First-principles data

Compound  Space group  Method  Bulk elastic modulus [GPa]
ZnZr8Hf2Sb5  I422, tetragonal  DFT-r2SCAN  121